Simulation summary

formula & space group & method & remark & hole effective mass (harmonic mean over directions) [m_e] \\
\hline
cubic Ba4Zr3PbO12 & Im-3m & vdW-DF-cx & doubtful & 1.208 \\